[r2SCAN+rVV10] iPrOH adsorbed on fluorinated bixbyite In2O3(111), with 3.4 bridging F per nm², coverage 0.56 per nm², intact: shortest O-In bond length between adsorbate and surface = 2.24 angstrom, closest H···F hydrogen-bonding contact, adsorbate O-H as donor = 1.59 angstrom, largest Δr(O–H) upon adsorption = 0.033 angstrom, largest Δr(C–O) upon adsorption = 0.031 angstrom